DFT (r2SCAN) gives a nearest-neighbor Vac_{O}–Sr_{Hf} pair in hafnium oxide (HfO2) (space group No. 29) (global-minimum configuration found for each charge state) (remark: not checked against measurements) a lowest principal value of the force dipole tensor at defect charge q = 0 (positive when it dilates the crystal) of 9.2 eV, an intermediate eigenvalue of the elastic dipole tensor in charge state 0 (positive for lattice expansion) of 11.6 eV and a maximum eigenvalue of the elastic dipole tensor P_ij for q = 0 (positive = expansive) of 15.9 eV.

ωB97M-V//ωB97X-D3(BJ) predicts that the Si(CH2)(CH3)3 + CHF3 abstraction channel of the gas-phase Si(CH3)4 + CF3 reaction (remark: this method missed its lab check on activation energies) has a H(TS) − H(separated reactants) at 298 K on the doublet (S = 1/2) surface of 31.9 kJ mol⁻¹.

harmonic transition-state theory on RPBE//rev-vdW-DF2 predicts that the reaction CoCp(CO)2* → Co(CO)2* + (Cp)* on Co/Si-terminated CoSi(100) precovered with 6.4 Cl per nm² (supercell area of 1.56 nm²) (remark: the surface itself rearranges; the layer rearranges into a higher form than its reference, and a lower one may exist; DFT didn't follow the whole path; may be too fast, as any rise to the separated fragments isn't counted; the reactant is unbound in this method, so this means little) has a log10 of the forward rate coefficient in s⁻¹ at 200 °C of -4.6, a log10 of the forward rate coefficient in s⁻¹ at 300 °C of -1.5 and a log10 of the forward rate coefficient in s⁻¹ at 400 °C of 0.7.

optB88-vdW//rev-vdW-DF2 predicts that HCOOH* dissociation to CHOH* + O* on CH2CHCH2/Ir(211) with 1.8 CH2CHCH2 species/nm² (supercell area of 1.09 nm²) (remark: not checked against measurements) has a reaction energy with each species adsorbed separately of -0.51 eV.

binary-encounter-Bethe (BEB) theory on G0W0 levels//ωB97X-D3(BJ) gives gaseous PH(tBu) (name: (tert-butyl)hydridophosphorus) (remark: not checked against measurements) an electron-impact ionisation rate coefficient for Maxwellian electrons at kT = 2 eV of 4.7e-16 m³/s, an electron-impact ionisation rate coefficient for Maxwellian electrons at kT = 3 eV of 3.6e-15 m³/s, an electron-impact ionisation rate coefficient for Maxwellian electrons at kT = 5 eV of 2.3e-14 m³/s and an electron-impact ionisation rate coefficient for Maxwellian electrons at kT = 10 eV of 1.2e-13 m³/s.

r2SCAN+rVV10 predicts that Si(111)(2×2) + 7.8 F/nm², adsorbed on the bare adatom–rest-atom surface (1.53 nm² supercell) (remark: a rebuilt layer, which a real surface needn't reach) has a N_broken (back bonds, per cell) of 8.

r2SCAN+rVV10//rev-vdW-DF2 predicts that SiH4* → SiH3* + H* on Ni/Si-terminated NiSi(111) with 1.3 iPr-amd per nm² (1.54 nm² cell, iPr-amd: N,N'-diisopropylacetamidinate) (remark: the same calculation in rev-vdW-DF2 missed its lab check on clean surfaces' barriers; any barrier to entering the layer is left out; no saddle was found on the path; the top lies below the separated reactants or products) has an apparent barrier along the proposed path, referenced to the gas-phase reactant of -0.52 eV.

hybrid DFT (HSE06) gives interstitial H in the Si2N2O/Si(001) interface region (interface 1, 1.0 Å deep in Si, 1 bonded Si neighbours when charged +1, 1 when charged -1) (remark: one site in one model) a total spin moment in charge state 0 of 1 μB, a shortest bond length of the H atom, to Si, charge state 0 of 1.504 Å, an intrinsic atomic orbital charge, H atom, q = 0 of -0.16 e and a Hirshfeld spin population of the most spin-polarized atom, Si, charge state 0 of 0.42 μB.

hybrid DFT (HSE06) gives an O vacancy near the interface of amorphous ZrO2 on amorphous Al2O3 (2.0 Å into the amorphous ZrO2 from interface 1, at a site bonded to 3 Zr) (remark: one site in one model; a nearby site is lower; a lower state of another sort isn't counted; not converged with the cell's size; this method missed its lab check) an effective electron correlation energy, U_eff, of the defect in charge state 0 of 0.38 eV.

HISS predicts that an O vacancy near the interface of a SiO2 layer on the polar faces of Al0.25Ga0.75N (1.4 Å into the amorphous SiO2 from interface 1, the metal face, (0001), of Al0.25Ga0.75N against SiO2, at a site bonded to 1 Ga + 2 Si, Fermi level at the VBM of Al0.25Ga0.75N, against O2 molecules) (remark: one site in one model; includes a wider rearrangement of the stack; not checked against measurements) has an E_f (q = -1) of 9.43 eV and an E_f (q = -2) of 12.95 eV.

harmonic transition-state theory on r2SCAN+rVV10//rev-vdW-DF2 gives the reaction Ti(CH3CH(CH3)O)* → Ti(CH3C(CH3)O)* + H* on Si/Ti-terminated C54-TiSi2(131) (axes a < b < c) (remark: the same calculation in rev-vdW-DF2 missed its lab check on barriers) a log10 of the forward rate coefficient in s⁻¹ at 200 °C of 3.7, a log10 of the forward rate coefficient in s⁻¹ at 300 °C of 5.3, a log10 of the forward rate coefficient in s⁻¹ at 400 °C of 6.4 and a log10 of the reverse reaction rate per site in s⁻¹ at unit coverages and 300 °C of 7.2.

r2SCAN on HSE06 geometries predicts that a nearest-neighbor H_{i}–B_{Si} pair in hafnon (hafnium silicate) (charge +1, spin 1/2, about C1 symmetry, nucleus: B with 4 O at 1.41 to 1.58 Å, part of the defect, 1.55 Å from the atom with the most spin) (remark: in a test radical the isotropic part was over 25% off the all-electron value) has an isotropic hyperfine parameter a for ¹¹B of -20.9 MHz and a b(¹¹B) (A∥ = a + 2b) of 2.72 MHz.

HSE06 on r2SCAN geometries gives an O atom (bonded to 1 In and 2 Ga at 1.82 to 2.38 Å) in amorphous oxide of In and Ga in the atomic ratio 1:5 (pristine, quenched model 4) (remark: such values missed their lab check; a learned potential made the glass) a ¹⁷O quadrupole coupling constant (C_Q) of -4.89 MHz.

harmonic transition-state theory on rev-vdW-DF2 predicts that the SiH2I2* → SiHI2* + H* reaction on Ni-precovered (22.9 Ni/nm²), Ni-terminated δ-Ni2Si(100) with axes b < a < c (supercell area of 1.05 nm²) (remark: this method missed its lab check on clean surfaces' barriers; an adsorbed state may be short-lived; the saddle is mainly another motion than the bond's breaking; further bonds break past the saddle) has a log10 of the reverse reaction rate per site in s⁻¹ at unit coverages and 300 °C of -2.7.

DFT (r2SCAN) predicts that a nearest-neighbor O_{N}–Hf_{Al} pair in 2H-aluminum nitride (charge -1, Cs symmetry, atom: the defect's O, with 3 Al and 1 Hf as neighbours) has a single-atom spring constant k_max along the stiffest direction with all other atoms clamped of 29.0 eV/Å², an intermediate principal value of the onsite force-constant tensor Φ_ii (all other atoms clamped) of 19.8 eV/Å² and a self-force constant along the softest principal axis with the rest of the lattice frozen of 12.9 eV/Å².

DD-PBE0 on HSE06 geometries gives a nearest-neighbor H_{i}–La_{Zr} pair in monoclinic zirconia (space group No. 14) (charge +1, spin 1/2, about C1 symmetry, nucleus: O with 3 Zr at 2.15 to 2.25 Å and 1 La at 2.41 Å, 4.48 Å from the atom with the most spin) (remark: a lower, rearranged state exists) a ¹⁷O isotropic hyperfine coupling constant of -3.08 MHz, an A_dip(¹⁷O) (A∥ = A_iso + 2A_dip) of -2.12 MHz, a C_Q(¹⁷O) of 0.88 MHz and a spin-up minus spin-down electron count in the atom's Voronoi cell of 0.012 electrons.

DFT (r2SCAN) predicts that an O atom (bonded to 2 In, 1 Ga and 1 Zn; 2.95 Å from the defect) at an O vacancy holding two H (charge +2; as one H on metal and a hydroxyl; the missing O was bonded to 2 In, 1 Ga and 1 Zn; nearest metals In at 2.2 Å, Zn at 2.2 Å, In at 2.3 Å, Ga at 2.3 Å and In at 3.4 Å) in amorphous indium gallium zinc oxide with an atomic ratio of In:Ga:Zn = 5:1:3 (remark: not checked against measurements; a learned potential made the glass; without the cell's charged background, about 0.2 eV higher per unit of positive charge; with the core hole its sign may differ) has an O 1s BE shift (initial state only) vs. mean O BE of the defect-free film of 0.39 eV and an initial-state contribution to the O 1s binding energy shift, referenced to the same atom with no defect present of 0.34 eV.

hybrid DFT (HSE06) gives an O vacancy with added NH near the interface of SiO2 on the polar faces of 4H-SiC (model 3) (0.8 Å into the a-SiO2 from interface 1, (0001) Si face of 4H-SiC in contact with SiO2) (remark: one site in one model; the passivant doesn't stay bonded at the defect; its rebonding leaves an atom further out short of a bond; this method missed its lab check) an isotropic Si-29 hyperfine coupling constant of the atom with the largest spin density, charge state -1 of -647.4 MHz.

r2SCAN with a full core hole predicts that an O atom (neighbours Zn at 1.97 Å (which has 4 O), Zn at 2.01 Å (4 O), In at 2.11 Å (5 O), In at 2.22 Å (5 O)) in amorphous oxide of In and Zn in the atomic ratio 1:5 (quenched structure 3, no defects, broadening of 1 eV, energy axis shifted so the ZnO peak matches experiment) (remark: such values missed their lab check; a learned potential made the glass) has an E_onset (O K-edge, σ = 0.25 Mb) of 531.60 eV, an intensity-weighted mean energy of the O K-edge absorption (528–548 eV) of 538.63 eV, an O K-edge XAS peak position (1st of 3 peaks) of 535.5 eV, an energy position of oxygen K-edge XANES peak 2 of 3 of 537.2 eV and an O K-edge XANES peak position (peak 3 of 3) of 544.3 eV.

DFT (r2SCAN) gives an O atom (bonded to 2 In and 1 Zn; 3.08 Å from the defect) at an O vacancy (charge +2; the missing O was bonded to 1 In, 1 Ga and 1 Zn; nearest metals Ga at 2.2 Å, In at 2.5 Å, Zn at 2.6 Å, In at 3.1 Å and Ga at 3.5 Å) in amorphous indium gallium zinc oxide with an atomic ratio of In:Ga:Zn = 3:2:1 (remark: such values missed their lab check; a learned potential made the glass) a ¹⁷O quadrupole coupling constant (C_Q) of 3.82 MHz and an EFG tensor asymmetry of 0.88.

r2SCAN on r2SCAN+rVV10 geometries gives one H2 molecule in amorphous GeSe (at one cell's bottleneck, in a ring of 9 Ge and 4 Se atoms, centred 1.87 Å from the nearest atom of the undisturbed glass, closest contact H to Se 2.27 Å) (remark: not checked against measurements; a learned potential made the glass) an overall permeation barrier along the optimal minimum-energy path (MEP) through the glass, referenced to the isolated gas species of 0.83 eV and a migration energy E_m (deepest site to the peak of the lowest-barrier path across the glass) of 0.58 eV.

PBE0-D3(BJ) on r2SCAN+rVV10 geometries gives one Ne atom in Zr2Al2O7 (amorphous) (remark: not checked against measurements; a learned potential made the glass) a median lowest-site insertion energy E_ins (5 cells, free-gas reference, negative = bound) of 0.43 eV.

r2SCAN+rVV10 predicts that SiMe3(NMe2) adsorbed on fluorinated α-Al2O3(1-102), with 8.2 terminal F and 8.2 bridging F per nm² (molecular adsorption, coverage 0.82 nm⁻²) (remark: the surface is metastable, as it has a lower form; a bond of the surface opens) has an adsorbate net charge from Bader analysis of 0.12 e and a VL shift upon adsorption of -3.65 eV.

RPBE on r2SCAN geometries predicts that Ga in solid solution in zirconium disilicide (ZrSi2) (space group No. 63) (chemical potentials bounded by the elemental phases or spontaneous vacancy formation, competing compounds not considered) (remark: the same calculation in r2SCAN missed its lab check) has a Zr-rich equilibrium activation enthalpy of diffusion via V_Si, with its most stable site as the zero of energy of 1.22 eV and an equilibrium activation energy Q for diffusion via Si vacancies in the Si-rich limit, measured from its lowest-energy site of 2.05 eV.